Simulation summary

1. Ta2NbWCo8 [P3m1], neutral Co vacancy (site 1 of 4), simulation box of 36 atoms: r2SCAN mean outward shift of the defect site's first shell of neighbours -0.091 Å, largest shift of a host atom 0.109 Å
2. TiW6 [R-3m], neutral Ti vacancy, simulation box of 28 atoms: r2SCAN mean outward shift of the defect site's first shell of neighbours -0.045 Å, largest shift of a host atom 0.059 Å
3. HfSn3S4Se4 [P3m1], neutral Se vacancy (site 1 of 4), 36-atom cell: r2SCAN+D3(BJ) mean outward shift of the defect site's first shell of neighbours 0.047 Å, largest shift of a host atom 0.610 Å
4. Hf2Sn3S10 [P-3m1], neutral S vacancy (site 4 of 5), simulation box of 45 atoms: r2SCAN+D3(BJ) mean outward shift of the defect site's first shell of neighbours 0.055 Å, largest shift of a host atom 0.633 Å
5. ZrTiV2Si8 [P1], neutral V vacancy (10-fold site), 36-atom cell: r2SCAN mean outward shift of the defect site's first shell of neighbours -0.084 Å, largest shift of a host atom 0.160 Å
6. CuZn2Al [I4/mmm], neutral Zn vacancy, simulation box of 36 atoms: r2SCAN mean outward shift of the defect site's first shell of neighbours -0.038 Å, largest shift of a host atom 0.097 Å
7. ScAgTe2 [R3m], neutral Ag-on-Te antisite defect (4-fold site), simulation box of 28 atoms: r2SCAN mean outward shift of the defect site's first shell of neighbours 0.050 Å, largest shift of a host atom 0.209 Å
8. Sc6Sb5Se [C2/m], neutral Sc vacancy (site 1 of 2), simulation box of 36 atoms: r2SCAN mean outward shift of the defect site's first shell of neighbours -0.007 Å, largest shift of a host atom 0.129 Å
9. BaLaNiBiO6 [Cm], neutral O vacancy (site 2 of 4), simulation box of 30 atoms: r2SCAN mean outward shift of the defect site's first shell of neighbours -0.216 Å, largest shift of a host atom 0.418 Å
10. Co3NiO8 [R-3m], neutral O vacancy (next to 2 Co and 1 Ni), simulation box of 24 atoms: r2SCAN+rVV10 mean outward shift of the defect site's first shell of neighbours 0.052 Å
11. K3Pt2O4 [Cmcm], neutral Pt vacancy (site 1 of 2), simulation box of 36 atoms: r2SCAN mean outward shift of the defect site's first shell of neighbours 0.251 Å, largest shift of a host atom 0.300 Å
12. MnFe14Ga [Cmmm], neutral Fe vacancy (site 6 of 6), simulation box of 32 atoms: r2SCAN (remark: doubtful: the result may have an error that comes from the set-up or the analysis) mean outward shift of the defect site's first shell of neighbours -0.052 Å
13. BaOsFeO6 [P312], neutral O vacancy, simulation box of 27 atoms: r2SCAN mean outward shift of the defect site's first shell of neighbours 0.231 Å, largest shift of a host atom 0.368 Å
14. HfZr5C5 [P-1], neutral C vacancy (site 2 of 3), simulation box of 33 atoms: r2SCAN mean outward shift of the defect site's first shell of neighbours 0.092 Å, largest shift of a host atom 0.104 Å
15. Ga3Al3As5Sb [Pm], neutral Al vacancy (site 2 of 3), 24-atom cell: r2SCAN mean outward shift of the defect site's first shell of neighbours -0.199 Å, largest shift of a host atom 0.354 Å
16. FePt4Ni4 [I4/mmm], neutral Ni vacancy, simulation box of 27 atoms: r2SCAN mean outward shift of the defect site's first shell of neighbours -0.023 Å, largest shift of a host atom 0.033 Å